Calculated properties

An O atom (bonded to 1 H at 0.96 Å, 1 Si at 1.69 Å and 1 Hf at 2.40 Å; bonded to the added H; 1.0 Å into the amorphous SiO2 from the interface) at an O vacancy with added 2 H (charge +4; 0.5 Å into the amorphous SiO2 from the interface) in a stack of m-HfO2(001) on a-SiO2 was studied in HSE06 ΔSCF (remark: atoms' shifts narrowly missed their lab check; one small model of the interface; atoms move off their sites; the passivant doesn't stay bonded at the defect; includes this model's interface dipole), where its core-level O 1s binding-energy shift (relative to the mean line inside the monoclinic HfO2 without the defect) equals 4.57 eV.
An O atom (neighbours Ga at 1.80 Å (which has 4 O), Ga at 1.81 Å (4 O); 3.35 Å from the defect) at an O vacancy (charge 0; the missing O was bonded to 3 Ga; nearest metals Ga at 1.5 Å, Ga at 1.7 Å, Ga at 2.4 Å, Ga at 3.1 Å and Ga at 3.4 Å) in amorphous GaZnO_x (Ga/Zn = 5/1) was studied in HSE06 ΔSCF on r2SCAN geometries (remark: not checked against measurements; a learned potential made the glass), where its core-level O 1s binding-energy shift (relative to its element's mean in the defect-free film) equals -0.85 eV.
Within r2SCAN ΔSCF, a lanthanum substitutional on aluminum neighboring a zirconium substitutional on aluminum in alpha-Al2O3 (charge +1, atom: O with 3 Al at 1.85 to 2.02 Å and 1 Zr at 2.01 Å, 2.0 Å from the defect) (remark: such values missed their lab check) is found to have a core-level O 1s binding-energy shift (relative to the perfect crystal) of 0.40 eV, an initial-state part of the O 1s shift (relative to the perfect crystal) of 0.67 eV and a final-state (screening) part of the O 1s shift (relative to the perfect crystal) of -0.27 eV.
Within LAK ΔSCF on r2SCAN geometries, an O atom (neighbours Ga at 1.84 Å (which has 4 O), Ga at 1.85 Å (4 O), In at 2.20 Å (6 O)) in amorphous InGaO_x (In/Ga = 1/1) (sample 6, generated by quenching, no defect introduced) (remark: not checked against measurements; a learned potential made the glass) is found to have a core-level O 1s binding-energy shift (relative to its element's mean in the defect-free film) of -0.28 eV.
An O atom (in C12H10Co2O6; bonded to C, and to 2 Al of the surface; one of 2 alike) of reacted dicobalt hexacarbonyl tert-butylacetylene (rearranged) on clean (111) surface of aluminum (surface coverage 0.91 nm⁻²) was studied in RPBE ΔSCF on r2SCAN+rVV10 geometries (remark: not checked against measurements; other products may be lower), where its core-level O 1s binding-energy shift (relative to O bonded to C in gaseous CCTBA, after adding the adsorbate-free surface's work function) equals -3.17 eV.
An O atom (neighbours Ga at 1.85 Å (which has 5 O), Ga at 1.91 Å (3 O), In at 2.12 Å (6 O); 2.61 Å from the defect) at an O vacancy holding one H (charge -1; as H on metal; the missing O was bonded to 2 Ga; nearest metals Ga at 1.4 Å, Ga at 1.7 Å, Ga at 2.6 Å, In at 2.9 Å and In at 3.5 Å) in amorphous InGaO_x (In/Ga = 1/2) was studied in HSE06 ΔSCF on r2SCAN geometries (remark: not checked against measurements; a learned potential made the glass; metals trap two of the electrons, and in HSE06 such forms are almost never as stable as charge +1; without the cell's charged background, about 0.2 eV higher per unit of positive charge), where its core-level O 1s binding-energy shift (relative to its element's mean in the defect-free film) equals -0.48 eV.
Within HSE06 ΔSCF on r2SCAN+rVV10 geometries, an O atom (bonded to 2 H, and to Hf of the surface; donating an H bond to O) of intact adsorbed H2O on aminated m-HfO2(001) (3.8 μ-NH2 nm⁻², 3.8 μ-OH nm⁻²) (surface coverage 0.95 nm⁻²) (remark: not checked against measurements; the surface is metastable, as it has a lower form; at best metastable, as a reacted form is lower) is found to have a core-level O 1s binding-energy shift (relative to O bonded to 2 H in gaseous H2O) of -1.26 eV.
An O atom (bonded to 4 Cu of the surface) of reacted N2O (split into N2 (on Cu) and O (on Cu)) on bare Cu(100) (coverage 0.99 per nm²) was studied in r2SCAN ΔSCF on r2SCAN+rVV10 geometries (remark: not checked against measurements; other products may be lower), where its core-level O 1s binding-energy shift (relative to O bonded to N in gaseous N2O, after adding the adsorbate-free surface's work function) equals -7.95 eV, its initial-state part of the O 1s shift (relative to O bonded to N in gaseous N2O, after adding the adsorbate-free surface's work function) equals -2.41 eV and its final-state (screening) part of the O 1s shift (relative to O bonded to N in gaseous N2O, after adding the adsorbate-free surface's work function) equals -5.54 eV.
Within HSE06 ΔSCF on r2SCAN geometries, an O atom (neighbours Zn at 1.89 Å (which has 4 O), Zn at 1.96 Å (4 O), Zn at 2.00 Å (5 O), Zn at 2.18 Å (5 O)) in amorphous InZnO_x (In/Zn = 1/5) (sample 4, generated by quenching, no defect introduced) (remark: not checked against measurements; a learned potential made the glass) is found to have a core-level O 1s binding-energy shift (relative to its element's mean in the defect-free film) of -0.21 eV.
Ni on Ti's site in anatase TiO2 [I41/amd] (charge 0, atom: O with 1 Ni at 1.87 Å and 2 Ti at 1.94 Å, 1.9 Å from the defect) was studied in HSE06 ΔSCF on r2SCAN geometries (remark: such values missed their lab check; metastable, as the same atoms form a lower defect), where its core-level O 1s binding-energy shift (relative to the perfect crystal) equals 0.08 eV.
Within PBEsol ΔSCF on r2SCAN+rVV10 geometries, an O atom (bonded to C, and to In of the surface; accepting an H bond from O) of intact adsorbed acetylacetone (enol) on clean In2O3(111) (bixbyite, space group Ia-3) (surface coverage 0.56 nm⁻²) (remark: not checked against measurements; at best metastable, as a reacted form is lower) is found to have a core-level O 1s binding-energy shift (relative to O bonded to C in gaseous Hacac) of -1.01 eV.
An O atom (in C5H7O2; bonded to C, and to 3 La of the surface) of reacted acetylacetone (enol) (split into C5H7O2 (on La) and H (on O)) on bare hexagonal La2O3(0001) (coverage 0.83 per nm²) was studied in PBEsol ΔSCF on r2SCAN+rVV10 geometries (remark: its lab check passed, but had no case like this; the substrate's O line converged slowly; other products may be lower; a little less sure, as it converged slowly), where its core-level O 1s binding-energy shift (relative to the substrate's own line) equals 2.77 eV.
An O atom (in C6MoO6; bonded to C, and to 2 Ta of the surface; one of 2 alike) of reacted Mo(CO)6 (split into C5MoO5 (on Ta) and CO (on Ta)) on bare θ-TaN(0001), ending in Ta (surface coverage 1.12 nm⁻²) was studied in r2SCAN ΔSCF on r2SCAN+rVV10 geometries (remark: not checked against measurements; the surface is metastable, as it has a lower form; other products may be lower), where its core-level O 1s binding-energy shift (relative to O bonded to C in gaseous hexacarbonylmolybdenum, after adding the adsorbate-free surface's work function) equals -2.89 eV, its initial-state part of the O 1s shift (relative to O bonded to C in gaseous hexacarbonylmolybdenum, after adding the adsorbate-free surface's work function) equals 0.08 eV and its final-state (screening) part of the O 1s shift (relative to O bonded to C in gaseous hexacarbonylmolybdenum, after adding the adsorbate-free surface's work function) equals -2.97 eV.
Within HSE06 ΔSCF, an O atom (bonded to 1 Ga at 1.84 Å and 2 Hf at 2.07 to 2.25 Å; 2.6 Å from the defect's centre; 0.7 Å into the amorphous HfO2 from the interface) at an O vacancy (charge +2; 0.5 Å into the amorphous In3GaZn2O8 from the interface) in a stack of amorphous HfO2 film on amorphous In3GaZn2O8 (remark: atoms' shifts narrowly missed their lab check; one small model of the interface; includes a wider rearrangement of the stack) is found to have a core-level O 1s binding-energy shift (relative to the same atom without the defect) of 0.65 eV.
Within HSE06 ΔSCF on r2SCAN geometries, an O atom (of a hydroxyl; neighbours Zn at 2.00 Å (which has 4 O), Zn at 2.01 Å (4 O), Zn at 2.04 Å (4 O); H at 0.975 Å; 0.98 Å from the defect) at interstitial H (charge -1; as a hydroxyl; nearest metals Zn at 2.2 Å, Zn at 2.4 Å, Zn at 2.4 Å, Zn at 2.4 Å and Zn at 2.8 Å) in amorphous Ga-Zn oxide (Ga:Zn = 1:5) (remark: a learned potential made the glass; it may ionize in a larger cell; metals trap two of the electrons, and in HSE06 such forms are almost never as stable as charge +1; includes a lasting rearrangement of the glass; without the cell's charged background, about 0.2 eV higher per unit of positive charge) is found to have a core-level O 1s binding-energy shift (relative to its element's mean in the defect-free film) of 1.78 eV.
Within HSE06 ΔSCF on r2SCAN+rVV10 geometries, an O atom (in C5HF6O2; bonded to C, and to Zn of the surface; one of 2 alike) of reacted hexafluoroacetylacetone (enol) (split into C5HF6O2 (on Zn) and H (on O)) on pristine (10-10)-oriented slab of wurtzite-phase ZnO (surface coverage 0.75 nm⁻²) (remark: not checked against measurements; other products may be lower) is found to have a core-level O 1s binding-energy shift (relative to O bonded to C in gaseous Hhfac) of -1.62 eV.